Calculated properties

At the r2SCAN+rVV10 level, C₁₅H₁₈BrNO₃ (P2₁, monoclinic) shows a 2p-projected electron count per C site in the occupied bands of 2.9, a centroid of the occupied C 2p PDOS (E_VBM = 0) of -4.29 eV, a 1s-projected electron count per H site in the occupied bands of 0.7, a centroid of the occupied H 1s PDOS (E_VBM = 0) of -4.78 eV, a 2p-projected electron count per O site in the occupied bands of 4.5 and a centroid of the occupied O 2p PDOS (E_VBM = 0) of -3.76 eV.
According to DFT (r2SCAN), Fe2 Ge1 Sc6 (Immm, orthorhombic) has a DOS(E_F) of 0.72 per eV per atom.
According to DFT (r2SCAN), HgSbF6 (P42/mcm) has a minimum Sb–F interatomic distance of 1.90 Å and a minimum Hg–F interatomic distance of 2.55 Å.
According to DFT (r2SCAN), Hf3Ir2AuAl3 (P-62m) (remark: metallic, and in good metals electrons carry most of the heat) has a bulk/shear modulus ratio of 2.02, a longitudinal elastic wave velocity (v_l) of 4.77 km s⁻¹, a transverse acoustic velocity of 2.61 km s⁻¹, a Debye-averaged speed of sound of 2.91 km s⁻¹, a characteristic Debye temperature Θ of 334 K and a κ_ph,min of 0.83 W/(m·K).
According to DFT (r2SCAN), Hf1 Ni6 Sn1 (P4/mmm, tetragonal) has an unscreened free-electron (Drude) plasma energy of 2.51 eV, an unscreened plasma energy (minimum over polarisation directions) of 2.45 eV, an energy of the lowest-lying plasmon of 15.96 eV, a localised surface plasmon Q factor (−ε_1/ε_2) for 633 nm light of 0.49, a solar absorptance of an opaque sample of 38 % and a daylight transmission at 10 nm thickness of 23 %.
According to DFT (r2SCAN), F6 Ir1 Zn1 (R-3, rhombohedral) has an elastic constant C11 of 59.8 GPa, an elastic constant C12 of 11.6 GPa, an elastic constant C13 of 36.7 GPa, an elastic constant C33 of 91.3 GPa, an elastic constant C44 of 39.3 GPa and an elastic constant C14 of -16.7 GPa.
At the DFT (r2SCAN) level, Cu7 Ge3 (C2/m, monoclinic) shows a minimum Cu–Ge interatomic distance of 2.55 Å and a Cu–Cu nearest-neighbor distance of 2.59 Å.
According to r2SCAN+rVV10 shifted to the HSE06 gap, Br8 In2 Na1 Pa1 (P2/m, monoclinic) has a long-wavelength refractive index of 2.17, an electronic contribution to the dielectric constant of 4.71, a n at 589 nm of 2.38, a long-wavelength birefringence of 0.201, a birefringence value (Δn) at λ = 589 nm of 0.474 and a photon energy at which the direct absorption coefficient reaches 1 μm⁻¹ of 1.55 eV.
At the DFT (r2SCAN) level, Ba1 Ga2 Mg1 Ru1 (P4/mmm, tetragonal) shows a bulk elastic modulus of 69 GPa.
At the r2SCAN+rVV10 level, Cl1 Ge1 I3 (Pmn2₁, orthorhombic) shows a volume of 42.3 Å³/atom.
At the DFT (r2SCAN) level, Ga1 Ge1 Ir2 Mn2 Ti2 (P-4m2, tetragonal) shows an unscreened free-electron (Drude) plasma energy of 2.32 eV, an unscreened plasma energy (minimum over polarisation directions) of 2.10 eV, an energy of the lowest-lying plasmon of 17.24 eV, a solar absorptance of an opaque sample of 49 %, a daylight transmission at 10 nm thickness of 22 % and a width of the hyperbolic region of 0.00 eV.
At the r2SCAN+rVV10 level, As1 S2 Sn6 Te3 (C2/m, monoclinic) shows an abs(C_Q) for S of 3.37 MHz and a frequency of the uppermost S NQR line of 1.70 MHz.
According to DFT (r2SCAN), Ag1 Pd3 Sr6 (P2₁/m, monoclinic) has a volume of 34.6 Å³/atom.
According to DFT (r2SCAN), Al1 Ba2 O6 Ru1 (Fm-3m, cubic) has a ⟨q_Bader⟩(Ba) of 1.58 e, a ⟨q_Bader⟩(Al) of 2.59 e, a ⟨q_Bader⟩(Ru) of 2.06 e and a ⟨q_Bader⟩(O) of -1.30 e.
According to DFT (r2SCAN), B2 Ru5 W1 Y2 (P4/mbm, tetragonal) has an average atomic basin volume of yttrium from Bader analysis of 12.7 Å^3, an average atomic basin volume of tungsten from Bader analysis of 15.3 Å^3, an average atomic basin volume of ruthenium from Bader analysis of 16.9 Å^3 and an average atomic basin volume of boron from Bader analysis of 8.4 Å^3.
According to r2SCAN+rVV10, C₂₀H₁₀Cl₂N₂O₂ (P-1, triclinic) has an enthalpy of formation of -0.13 eV/atom.